Computed values

1. hydroxylated monoclinic HfO2(-111) with terminal and bridging OH densities of 2.3 and 2.3 nm⁻² respectively, band of the bend of OH bonded to two Hf (mixed with the Hf-O stretch of OH bonded to two Hf; the 4th highest in wavenumber of 4 such; one mode per cell) at the reacting site after the step O-HfCl3* + H2O → O-HfCl2(OH)* + HCl (earlier: HfCl4 binds at O-H and loses Cl as HCl), 1.3 nm² supercell: rev-vdW-DF2 (remark: not checked against measurements; the product may have lower forms) infrared intensity (per cell, field normal to the surface) 13 km/mol
2. diamond(100)-(2×1), with one H on each dimer atom, after adsorbing 15.8 O per nm², surface unit cell of 1.01 nm²: RPBE//r2SCAN+rVV10 (remark: r2SCAN+rVV10 missed its lab check on level shifts) shift of the vacuum level from the unmodified surface (against the potential deep in the slab) 2.07 eV
3. Si-Ge oxidation reaction of Si(GeH3)(OH)F-GeH3 (a molecular model of SiGe) with aqueous peroxyacetic acid, 3 extra explicit H2O, [etchant] = 1 M, multistep oxidation pathway: r2SCAN-D4/SMD//B3LYP-D4 (remark: this method missed its lab check; the change with temperature is unreliable; ωB97M-V's barriers for Ge and SiGe are far above those from measured etch rates) log10 of the Eyring rate per bond in s⁻¹ (80 °C, 1 mol/L of etchant) 5.9
4. 4H-SiC (space group P63mc), Mg on Si's site next to interstitial C, on the quasi-cubic site of Si, net spin 0 μB at charge 0 and 1 μB at charge -1: HSE06 (remark: such values missed their lab check) emission width at 0 K (hole capture at charge -1) 0.37 eV
5. layered hexagonal phase of AlN containing indium at 4.17% and yttrium at 4.17% of the cation sites, constrained to stay flat, unstressed, disorder represented by a single Al44In2Y2N48 quasirandom cell: r2SCAN+rVV10 volume per cation site 20.41 Å³, c/a ratio 1.269
6. adsorbate-free NiAl(110), ordered monolayer of the carboxylic acid C8H8O2 (R-COOH → RCOO* + ½ H2, R = benzyl), grafting density 3.46 molecules/nm², 2 per simulation cell: rev-vdW-DF2 mean number of bonds to the surface 2 per molecule, mean bond length from the molecule's O to the surface's Al 1.90 Å
7. Ta(HI)(NH)I4* decomposition to Ta(NH)I4* and HI* over the N-terminated (10-11) facet of epsilon-TaN: optB88-vdW//rev-vdW-DF2 (remark: the same calculation in rev-vdW-DF2 missed its lab check; further bonds break past the saddle) activation barrier from the adsorbed reactant 0.01 eV
8. half a monolayer of O in threefold-hollow sites on W(110), 2×1, band of the antisymmetric C-H stretch of CH3 bonded to N (3 modes per cell) at the reacting site after the step SiMe3(NMe2) → SiMe3* + NMe2*, 1.1 nm² supercell: r2SCAN+rVV10 (remark: not checked against measurements; the product may have lower forms) infrared intensity (per cell, field normal to the surface) 6.5 km/mol
9. aluminium nitride, O-C pair (O_N–C_N), charge -1, spin 1/2, about Cs symmetry, nucleus: Al with 3 N at 1.90 to 1.95 Å and 1 O at 2.02 Å, with the most spin, mean of 2 alike: DD-PBE0 on HSE06 geometries (remark: this charge is never the stable one; the isotropic part lacks core polarization) isotropic ²⁷Al hyperfine coupling a 213 MHz, axial ²⁷Al hyperfine coupling b (A∥ = a + 2b) 18.1 MHz
10. amorphous In-Zn oxide (In:Zn = 1:1), In atom (bonded to 6 O; 2.51 Å from the defect) at an O vacancy with one H 4.1 Å away (charge -1; as H on metal; the missing O was bonded to 2 In and 2 Zn; the metals nearest to the vacant site are Zn at 1.6 Å, In at 1.8 Å, In at 2.5 Å, In at 3.1 Å and Zn at 3.3 Å): r²SCAN (remark: not checked against measurements; a learned potential made the glass; metals trap two of the electrons, and in HSE06 such forms are almost never as stable as charge +1; without the cell's charged background, about 0.2 eV higher per unit of positive charge; with the core hole its sign may differ) initial-state In 1s binding-energy shift (relative to its element's mean in the defect-free film) -0.02 eV, initial-state In 1s binding-energy shift (relative to the same atom without the defect) 0.39 eV
11. Ir in place of one Si atom in the top plane of the Mo/Si-terminated tetragonal MoSi2(110) surface: RPBE on rescaled rev-vdW-DF2 geometries (remark: the same calculation in rev-vdW-DF2 missed its lab check on pure metals) substitution energy (Ir taken from solid Ir, Si returned to solid Si) -0.26 eV, segregation energy (from the like site 4.5 Å deep, negative if this site is favored) -2.99 eV
12. amorphous Ta2O5 with 4.7 OH per nm², C atom (in C2H6AlO; bonded to 3 H and C) of the adsorbed product of the step O-AlEt2* + H2O → O-AlEt(OH)* + C2H6 (earlier: AlEt3 monomer binds at O-H and loses Et as C2H6), coverage 0.79 per nm²: r2SCAN+rVV10 (remark: one small patch, and a learned potential made the glass; the surface is metastable, as it has a lower form; the product may have lower forms) shortest bond length C-H 1.09 Å, longest bond length C-H 1.10 Å, bond length C-C 1.53 Å, height above the adsorbate-free surface's top heavy atom 0.4 Å
13. O migration toward the Sc-terminated (010) face of ScSi from below, c < a < b setting, O overlayer of 10.3 nm⁻² (6/cell), least-bound adatom moving from its lowest-energy site at 2.15–4.3 Å depth to its lowest-energy site at ≤ 2.15 Å, the rest remaining on the surface: BEEF-vdW on rescaled rev-vdW-DF2 geometries (remark: not checked against measurements; a whole plane shifted sideways, so it may depend on the slab's size; the saddle leads to a state with a displaced host atom) overall barrier (without zero-point energy) 0.69 eV
14. monoclinic (P21/c) ZrO2 with Sr on 3.12% of the cation sites, compensating vacancies on 1.56% of the O sites and uncompensated vacancies on 1.56% of the O sites, stress-free, one quasi-random Zr31SrO62 cell: r2SCAN+rVV10 (remark: not checked against measurements) mean static permittivity (at fixed strain) 20.0, mean optical permittivity 5.07, lowest principal static permittivity (at fixed strain) 16.3, middle principal static permittivity (at fixed strain) 21.1, highest principal static permittivity (at fixed strain) 22.5
15. one bromine atom incorporated on the ruthenium sublattice of RuAl at 2.1 Å below the Al/Ru-terminated (110) face: rev-vdW-DF2 (remark: this method missed its lab check on pure metals) substitution energy (Br taken from gaseous HBr minus ½ H2, Ru returned to solid Ru) 2.84 eV, segregation energy (from the like site 4.2 Å deep, negative if this site is favored) -0.52 eV
16. Hf0.25Zr0.75O2 + 3.12 at.% Ba (cation basis), orthorhombic Pbca, antipolar, with 1.56% of O sites empty to balance the dopant charge, unstressed, disorder represented by a single Zr24Hf7BaO63 quasirandom cell: r2SCAN+rVV10 volume per cation site 33.83 Å³
17. cubic boron nitride, Cr-on-B substitution, charge 0, spin 3/2, about C2v symmetry, nucleus: B with 4 N at 1.53 to 1.58 Å, 2.66 Å from the atom with the most spin, mean of 4 alike: r2SCAN on HSE06 geometries (remark: the sign means little, as η is near 1) quadrupole coupling eQVzz/h of ¹¹B -0.23 MHz
18. zirconium(IV) oxide (space group P4_2/nmc, #137), Si-on-Zr substitution: r²SCAN (remark: this charge state isn't settled) Bader charge of the Si atom (defect charge -2) 3.29 e
19. amorphous In-Ga-Zn oxide (In:Ga:Zn = 1:4:1), Ga atom (neighbours O at 1.83, 1.83, 1.86 and 1.87 Å; nearest metal In at 2.97 Å; 3.98 Å from the defect) at an O vacancy holding one H (charge 0; as H on metal; the missing O was bonded to 1 In and 2 Ga; nearest metals Ga at 1.7 Å, In at 2.2 Å, Ga at 2.9 Å, Ga at 3.2 Å and Ga at 3.6 Å): r²SCAN (remark: a learned potential made the glass; it may ionize in a larger cell; this form is never the stable one in HSE06) net s spin on the atom (in its PAW sphere) 0.006 electrons, net p spin on the atom (in its PAW sphere) 0.004 electrons, net d spin on the atom (in its PAW sphere) 0.000 electrons
20. copper (space group Fm-3m, #225), brittle cleavage along a (100) sheet of Al solutes occupying Cu lattice sites, 3.92 Al atoms/nm² (1 per 4 primitive surface cells), charge-neutral supercell, cleaved between atomic layers 1.79 Å apart: r²SCAN (remark: this method missed its lab check) change in the relaxed work of separation per Al atom (its segregation energy from the crystal to the new surface, negative if it embrittles) -0.09 eV, relative change in the relaxed work of separation (from the pure crystal's) -1.7 %
21. the reaction Pt(acac)2(g) + 3/4 (CH3)3CNH2(g) → Pt(s) + 7/4 Hacac(g) + 3/4 CH3C(CH2)NH2(g) + 3/4 C2H4(g) + 1/2 CO(g), Hacac: acetylacetone (enol), acac: acetylacetonate: optB88-vdW//rev-vdW-DF2 (remark: this method missed its lab check, putting depositions too far uphill) electronic reaction energy 0.75 eV, reaction free energy with each gas at 1 bar (200 °C) -1.15 eV, reaction free energy with each gas at 1 bar (300 °C) -1.50 eV, reaction free energy with each gas at 1 bar (400 °C) -1.84 eV
22. reaction AlH2(Me-amd)* → AlH2* + Me-amd* on Al/Cu-terminated η2-CuAl(001) (axes b < c < a), Me-amd: N,N'-dimethylacetamidinate: rev-vdW-DF2 (remark: this method puts whole depositions too far uphill) reaction energy (each species adsorbed separately) -0.11 eV
23. MoCp2Cl2 adsorbed on Mo(110) precovered with 1.7 (Cp) per nm², 1.75 nm² surface supercell: rev-vdW-DF2 (remark: this method missed its lab check on clean surfaces; an adsorbed state may be short-lived; it may split as it lands) change in adsorption energy from the clean surface (positive if weaker) 0.73 eV
24. gallium(III) antimonide, O-on-Sb substitution, total magnetization (μB): 1 for q = 0, 0 for q = -1, metastable minimum for q = -1: HSE06 + one-dimensional multiphonon theory (remark: one charge is never the lowest (negative U); from an extrapolated curve; such values missed their lab check badly, and real capture can be far faster) direct multiphonon capture cross-section at 300 K (hole capture at charge -1) 1.3e-14 cm², direct multiphonon capture cross-section at 150 K (hole capture at charge -1) 1.5e-14 cm², direct multiphonon capture cross-section at 450 K (hole capture at charge -1) 1e-14 cm², direct multiphonon capture coefficient at 300 K (hole capture at charge -1) 2.3e-07 cm³/s, activation energy of the capture cross-section near 300 K (hole capture at charge -1) -0.01 eV
25. gas-phase reaction of the N,N'-dimethylacetamidinate complex Ir(Me-amd)(CO)2 with HI to form IrI(CO)2 and N,N'-dimethylacetamidine, HMe-amd: N,N'-dimethylacetamidine, Me-amd: N,N'-dimethylacetamidinate: ωB97M-V//ωB97X-D3(BJ) (remark: this method missed its lab check on transition metals' reaction enthalpies) reaction enthalpy at 298 K 47.7 kJ/mol, Gibbs energy of reaction at 100 °C and 1 bar 29.8 kJ/mol, Gibbs energy of reaction at 200 °C and 1 bar 24.0 kJ/mol, Gibbs energy of reaction at 300 °C and 1 bar 18.2 kJ/mol, Gibbs energy of reaction at 400 °C and 1 bar 12.3 kJ/mol
26. a single Ag adatom at an A step (with a square microfacet) of Ir(111): transition-state theory on r2SCAN+rVV10 (remark: this method missed its lab check on barriers; only a scale, as the barrier is under 3 kT) rate per path of hopping on the terrace (250 °C) 1e+11 s⁻¹, rate per path of hopping on the terrace (400 °C) 1.8e+11 s⁻¹
27. O vacancy near the interface of orthorhombic Hf0.5Zr0.5O2(100) on amorphous SiO2, 1.8 Å beyond interface 2, inside orthorhombic Hf0.5Zr0.5O2: HISS (remark: one site in one model; the same calculation in HSE06 missed its lab check) transition level above valence band of orthorhombic Hf0.5Zr0.5O2 (+2/+1) 4.42 eV, transition level above valence band of orthorhombic Hf0.5Zr0.5O2 (+1/0) 4.68 eV, transition level above valence band of orthorhombic Hf0.5Zr0.5O2 (0/-2) 5.76 eV
28. monolayer GaInS2Se in the α-In2Se3 structure (bottom to top: S-Ga-Se-In-S), polar form = the one with the fourfold metal at the bottom, this one polar too but AbBaC-stacked, with the cell kept at the polar form's: r2SCAN+rVV10 (remark: not checked against measurements) energy relative to the polar form -1.49 meV per 5-atom cell
29. reaction Ru(acac)2(CO)2* + H* → Ru(acac)(CO)2* + Hacac* on Ru(10-15), Hacac: acetylacetone (enol), acac: acetylacetonate: rev-vdW-DF2 (remark: this method puts whole depositions too far uphill) reaction energy (each species adsorbed separately) -1.97 eV
30. rutile germanium(IV) oxide (space group P4_2/mnm, #136), Cd-on-Ge substitution, charge -1, spin 1/2, about D2h symmetry, nucleus: Ge with 6 O at 1.79 to 1.93 Å, 3.48 Å from the atom with the most spin, mean of 4 alike: r2SCAN on HSE06 geometries (remark: the isotropic part lacks core polarization) isotropic ⁷³Ge hyperfine coupling a 0.71 MHz, axial ⁷³Ge hyperfine coupling b (A∥ = a + 2b) -0.04 MHz
31. a C dangling bond (backed by three Si) with added OH near the interface of Al2O3 on 4H-SiC(0001), 1.0 Å into the 4H-SiC from interface 2, the C face, (000-1), of 4H-SiC against Al2O3: HSE06 (remark: one site in one model; the site was built around H, so may be tight; a lower structure may be missing; its depth differs with its charge; not checked against measurements) binding energy (positive if bound) relative to a free OH radical (charge 0 before and after) 3.51 eV, binding energy (positive if bound) relative to a free OH radical (Fermi level at the VBM of 4H-SiC) 3.51 eV
32. F migration toward the Al-terminated (110) face of Al3Ti from below, 1.4 × 10¹⁴ F atoms/cm², migration from the most favorable site 2.15–5 Å deep to the most favorable one no deeper than 2.15 Å: r2SCAN+rVV10 on rescaled rev-vdW-DF2 geometries (remark: not checked against measurements) overall barrier (without zero-point energy) 0.05 eV